First-principles data

orthorhombic Y2Re4SiGeC2 in Amm2, -3.6% biaxial strain in the (001) plane, other dimensions held | PBEsol | energy relative to the unstrained cell: 67.98 meV/atom | mean in-plane stress, positive in tension: -20.40 GPa
cubic rubidium bromide in Pm-3m, +4.5% shear strain between [001] and [110] | r²SCAN | energy relative to the unstrained cell: 1.721 meV/atom | shear stress: 0.351 GPa
monoclinic CoPd3Ni2 in C2/m, -1.5% uniaxial strain along [001] | SevenNet-l3i5 (machine-learned potential) | energy relative to the unstrained cell: 1.431 meV/atom | uniaxial stress, positive in tension: -2.227 GPa
Hf2S3Se, sheet, +0.75% uniaxial strain in its plane, at right angles to a shortest lattice vector | PBE | energy relative to the unstrained cell: 0.459 meV/atom | uniaxial stress, positive in tension: 0.554 N/m
orthorhombic Cr2WMoN4 in Pmm2, -1.5% biaxial strain in the (001) plane | SevenNet-0 (machine-learned potential) | energy relative to the unstrained cell: 8.680 meV/atom | mean in-plane stress, positive in tension: -9.693 GPa
ZrSi4GeN8 in I-4, +1.6% biaxial strain in the (001) plane, other dimensions held | GFN1-xTB (tight binding) | energy relative to the unstrained cell: 6.969 meV/atom | mean in-plane stress, positive in tension: 6.063 GPa
trigonal TiSi5C6 in P3m1, -1% uniaxial strain along [11-20] | PET-OMat-S (machine-learned potential) | energy relative to the unstrained cell: 1.352 meV/atom | uniaxial stress, positive in tension: -3.974 GPa
monoclinic Hf8C3N3 in C2/m, -1% biaxial strain in the (001) plane | PET-OMAD-S (machine-learned potential) | energy relative to the unstrained cell: 3.561 meV/atom | mean in-plane stress, positive in tension: -4.346 GPa
orthorhombic VCoSi in Pnma, -2% biaxial strain in the (100) plane | CHGNet 0.3.0 (machine-learned potential) | energy relative to the unstrained cell: 3.112 meV/atom | mean in-plane stress, positive in tension: -2.631 GPa
trigonal Ag2CdSn in P3m1, +3% biaxial strain in the (10-10) plane, other dimensions held | MACE-MPA-0 (machine-learned potential) | energy relative to the unstrained cell: 10.73 meV/atom | mean in-plane stress, positive in tension: 2.434 GPa
trigonal Hg2SSe in P3m1, +2% biaxial strain in the (0001) plane | SevenNet-0 (machine-learned potential) | energy relative to the unstrained cell: 4.745 meV/atom | mean in-plane stress, positive in tension: 1.290 GPa
In2SeS, atomically thin sheet, +4.8% uniaxial strain along a shortest lattice vector, other dimensions held | CHGNet 0.3.0 (machine-learned potential) | energy relative to the unstrained cell: 4.505 meV/atom | uniaxial stress, positive in tension: 0.757 N/m
rhombohedral Al2AsSb in R3m, +1.5% biaxial strain in the (0001) plane | PBE | energy relative to the unstrained cell: 4.347 meV/atom | mean in-plane stress, positive in tension: 1.738 GPa
triclinic Bi3SbSTe5 in P1, +2.25% shear strain between [010] and [100] | PET-OMat-S+D3(BJ) (machine-learned potential) | energy relative to the unstrained cell: 0.991 meV/atom | shear stress: 0.463 GPa
zinc-blende aluminium phosphide in F-43m, +1.5% uniaxial strain along [001] | LAK | energy relative to the unstrained cell: 1.511 meV/atom | uniaxial stress, positive in tension: 1.585 GPa
monoclinic YSc7N8 in P2/m, -4.5% biaxial strain in the (001) plane | PET-OMat-S (machine-learned potential) | energy relative to the unstrained cell: 72.50 meV/atom | mean in-plane stress, positive in tension: -23.18 GPa
trigonal Sn3S5Se in P3m1, -2.25% biaxial strain in the (0001) plane, other dimensions held | PBE+D3(BJ) | energy relative to the unstrained cell: 12.12 meV/atom | mean in-plane stress, positive in tension: -3.867 GPa
rhombohedral Hf4ZrCN4 in R3m, +1.2% uniaxial strain along [1-100] | PET-OMat-S (machine-learned potential) | energy relative to the unstrained cell: 1.778 meV/atom | uniaxial stress, positive in tension: 3.986 GPa
Pb6SeS5 in C2/m, +0.75% biaxial strain in the (010) plane | PBE | energy relative to the unstrained cell: 0.887 meV/atom | mean in-plane stress, positive in tension: 0.712 GPa
rhombohedral PtCoOSe in R3m, +2.25% uniaxial strain along [1-100] | MACE-MPA-0 (machine-learned potential) (remark: doubtful: it relaxed to a cell whose proportions differ from the given one's by over 8%) | energy relative to the unstrained cell: -0.300 meV/atom | uniaxial stress, positive in tension: -0.214 GPa
rhombohedral SrPbCl4 in R-3m, +4.5% uniaxial strain along [11-20], other dimensions held | LDA | energy relative to the unstrained cell: 10.44 meV/atom | uniaxial stress, positive in tension: 2.701 GPa
Ga4TeSe3 in P3m1, -2% biaxial strain in the (0001) plane | RPBE+D3 | energy relative to the unstrained cell: 7.172 meV/atom | mean in-plane stress, positive in tension: -2.151 GPa
IrRuCl6, atomically thin sheet, +2% uniaxial strain along a shortest lattice vector | SevenNet-0 (machine-learned potential) | energy relative to the unstrained cell: 1.025 meV/atom | uniaxial stress, positive in tension: 0.399 N/m
tetragonal CeRu2Si2 in I4/mmm, -1% biaxial strain in the (100) plane | MACE-MPA-0 (machine-learned potential) | energy relative to the unstrained cell: 1.923 meV/atom | mean in-plane stress, positive in tension: -1.800 GPa